Calculated properties

With r2SCAN+rVV10, we obtain for BaZnO<sub>2</sub>(01-12) on top of BaSnO<sub>3</sub>(100), lattice match 2 a work of interfacial separation of 1.94 J/m^2, a shortest film–substrate distance of 2.00 angstrom and an interface dipole potential step ΔV of -0.702 eV.
Calculations on TiS<sub>2</sub>(0001) on top of Lu<sub>2</sub>O<sub>3</sub>(110) with r2SCAN+rVV10 yield a work of interfacial separation of 0.545 J/m^2, a shortest film–substrate distance of 2.75 angstrom and an interface dipole potential step ΔV of 0.948 eV.
Calculations on ScPt(110) on top of MgO(100) with r2SCAN+rVV10 (remark: this method failed a lab check: work of separation) yield a work of interfacial separation of 0.910 J/m^2.
With r2SCAN, we obtain for CaCu<sub>6</sub>Ge<sub>2</sub> (011) (No. 63) a work function φ of 4.2 eV.